According to DFT (r2SCAN), Al self-interstitial diffusion along the Σ5(210)[001] symmetric tilt grain boundary of CsCl-type RuAl (remark: not checked against measurements; the defect's lowest form includes an antisite, and might come apart) has a segregation energy from the same defect in bulk RuAl (negative if bound) of -3.27 eV.